Within DFT-PBEsol, L12 PdFe3 (treated as non-magnetic) is found to have a density of states within about 0.4 eV of the Fermi energy of 1.867 states/eV per atom and an energy difference E − E(FM start) of 224.9 meV per Fe atom.
Within PBE+D3(BJ), VSeS (P-6m2) (in the unit cell of WSeS) is found to have a density of states within about 0.4 eV of the Fermi energy of 0.478 states/eV per atom, a near-E_F spin polarization of -12.01 % and a largest atomic spin magnetic moment of 0.724 μ_B.
Zr3VN4 (zirconium vanadium nitride) (Pm-3m) ((001) plane strained biaxially by +1%, remaining dimensions unchanged) was studied in RPBE, where its density of states within about 0.4 eV of the Fermi energy equals 0.258 states/eV per atom and its largest atomic spin magnetic moment equals 1.987 μ_B.
Within DFT-r2SCAN, Nb5N6 (niobium nitride) (P63/mcm) (ε_biax = +1.5% in the (0001) plane) is found to have a density of states within about 0.4 eV of the Fermi energy of 0.317 states/eV per atom, a strain energy per atom of 8.806 meV/atom and a direction-averaged in-plane stress σ_ip (positive for tension) of 8.487 GPa.
Within r2SCAN+rVV10, Cr2CN (P4/mmm) is found to have a density of states within about 0.4 eV of the Fermi energy of 0.480 states/eV per atom and a largest atomic spin magnetic moment of 2.511 μ_B.
Within r2SCAN+rVV10, B2NAs (P3m1) (at 2 GPa) is found to have a density of states within about 0.4 eV of the Fermi energy of 0.146 states/eV per atom.
Ti2VSnSe8 (titanium vanadium tin selenide) (P-3m1) was studied in DFT (LDA), where its density of states within about 0.4 eV of the Fermi energy equals 0.494 states/eV per atom, its largest atomic spin magnetic moment equals 0.000 μ_B and its near-E_F spin polarization equals 22.98 %.
HfTi2W3N6 (P3m1) (-1% biaxial strain in the (0001) plane) was studied in DFT-PBEsol, where its density of states within about 0.4 eV of the Fermi energy equals 0.359 states/eV per atom, its strain energy per atom equals 4.239 meV/atom and its direction-averaged in-plane stress σ_ip (positive for tension) equals -6.857 GPa.
ZrTiN2 (zirconium titanium nitride) (Cm) was studied in DFT-r2SCAN, where its density of states within about 0.4 eV of the Fermi energy equals 0.377 states/eV per atom and its total energy with respect to the C2/m-ordered phase equals 5.143 meV/atom.
Within DFT-PBE, In8N7Sb (Cm) is found to have a density of states within about 0.4 eV of the Fermi energy of 0.089 states/eV per atom.
HfZrNb4N6 (hafnium zirconium niobium nitride) (C2/m) was studied in DFT-PBEsol, where its density of states within about 0.4 eV of the Fermi energy equals 0.345 states/eV per atom.
Within DFT-PBE, DyRuSi (dysprosium ruthenium silicide) (Pnma) (in the unit cell of DyCoSi) is found to have a density of states within about 0.4 eV of the Fermi energy of 1.816 states/eV per atom, a near-E_F spin polarization of -64.79 % and a largest atomic spin magnetic moment of 4.810 μ_B.
Within PBE+D3(BJ), TiZr2TaSe8 (titanium zirconium tantalum selenide) (C2/m) (ε_biax = +0.75% in the (100) plane) (remark: doubtful: the average over energy may be far from the value at the Fermi level itself, and can even change the other way) is found to have a density of states within about 0.4 eV of the Fermi energy of 0.356 states/eV per atom.
Within DFT (LDA), the Ir-Pt-Cu-Al compound IrPtCu9Al (Imm2) is found to have a density of states within about 0.4 eV of the Fermi energy of 0.380 states/eV per atom.
Within DFT-PBEsol, the Mn-Fe-Co-Ni compound MnFe2Co2Ni7 (Amm2) (ε_biax = -3.6% in the (001) plane) is found to have a density of states within about 0.4 eV of the Fermi energy of 0.951 states/eV per atom, a near-E_F spin polarization of -20.64 %, a largest atomic spin magnetic moment of 2.852 μ_B, a strain energy per atom of 43.52 meV/atom and a direction-averaged in-plane stress σ_ip (positive for tension) of -18.73 GPa.
Within DFT-PBE, NbWRu2O8 (niobium tungsten ruthenium oxide) (P2/m) ((100) plane strained biaxially by +1.6%, remaining dimensions unchanged) is found to have a density of states within about 0.4 eV of the Fermi energy of 0.610 states/eV per atom and a direction-averaged in-plane stress σ_ip (positive for tension) of 6.972 GPa.
Within DFT-PBEsol, güggenite (Cu2MgO3) is found to have a density of states within about 0.4 eV of the Fermi energy of 0.354 states/eV per atom.
Within DFT-PBEsol, ZrMoN2 (zirconium molybdenum nitride) (P-3m1) (ordered P-3m1 structure with 8% unlike-atom pairs) is found to have a density of states within about 0.4 eV of the Fermi energy of 0.440 states/eV per atom and a total energy with respect to the P3m1-ordered phase of 18.49 meV/atom.
Within PW91, SnGe (tin germanide) (Pmma) is found to have a density of states within about 0.4 eV of the Fermi energy of 0.143 states/eV per atom.
Within DFT (LDA), the Zr-Mn-Cu compound ZrMnCu2 (P4mm) is found to have a density of states within about 0.4 eV of the Fermi energy of 0.948 states/eV per atom, a near-E_F spin polarization of -28.18 % and a largest atomic spin magnetic moment of 3.165 μ_B.
Within WC, TaNb3O8 (tantalum niobium oxide) (Pmmm) ((010) plane strained biaxially by +2%, remaining dimensions unchanged) is found to have a density of states within about 0.4 eV of the Fermi energy of 0.507 states/eV per atom.
Within DFT-r2SCAN, Bi3Fe2AlO9 (bismuth iron aluminum oxide) (Cmmm) is found to have a density of states within about 0.4 eV of the Fermi energy of 0.273 states/eV per atom, a near-E_F spin polarization of -27.41 % and a largest atomic spin magnetic moment of 3.587 μ_B.
Nb2TiTaO8 (niobium titanium tantalum oxide) (Pmmm) was studied in DFT-PBEsol, where its density of states within about 0.4 eV of the Fermi energy equals 0.492 states/eV per atom.
MoSnW2Se4Te4 (Cm) (ε_biax = +1% in the (100) plane) was studied in DFT-PBE, where its density of states within about 0.4 eV of the Fermi energy equals 0.244 states/eV per atom.
Within DFT-PBEsol, WMo7N8 (P-6m2) (-2% uniaxial strain along [1-100]) (remark: doubtful: the average over energy may be far from the value at the Fermi level itself, and can even change the other way) is found to have a density of states within about 0.4 eV of the Fermi energy of 0.389 states/eV per atom.
Pb3Ge13 (lead germanide) (P3m1) (at a pressure of 4 GPa) was studied in optB86b-vdW, where its density of states within about 0.4 eV of the Fermi energy equals 0.170 states/eV per atom.
W2Mo5N7 (tungsten molybdenum nitride) (P-6m2) (ε_biax = +2% in the (0001) plane) was studied in DFT-PBEsol, where its density of states within about 0.4 eV of the Fermi energy equals 0.566 states/eV per atom, its strain energy per atom equals 16.97 meV/atom and its direction-averaged in-plane stress σ_ip (positive for tension) equals 13.28 GPa.
Within WC, Sn3TiS4Se4 (C2/m) (uniaxially strained by -2.4% along [001]) is found to have a density of states within about 0.4 eV of the Fermi energy of 0.267 states/eV per atom.
Within DFT-PBEsol, TiCrCN (Cm) (ε_biax = +1.2% in the (001) plane) is found to have a density of states within about 0.4 eV of the Fermi energy of 0.381 states/eV per atom, a largest atomic spin magnetic moment of 1.554 μ_B, a strain energy per atom of 4.641 meV/atom and a direction-averaged in-plane stress σ_ip (positive for tension) of 7.019 GPa.
Within DFT-PBEsol, Ti8C5 (titanium carbide) (R-3m) (ε_biax = +1.5% in the (0001) plane) is found to have a density of states within about 0.4 eV of the Fermi energy of 0.498 states/eV per atom, a strain energy per atom of 6.911 meV/atom and a direction-averaged in-plane stress σ_ip (positive for tension) of 6.061 GPa.
ZrNb7N8 (zirconium niobium nitride) (C2/m) was studied in DFT-r2SCAN, where its density of states within about 0.4 eV of the Fermi energy equals 0.356 states/eV per atom.
SnCu4SiO8 (P2/m) was studied in DFT-PBEsol, where its density of states within about 0.4 eV of the Fermi energy equals 0.622 states/eV per atom.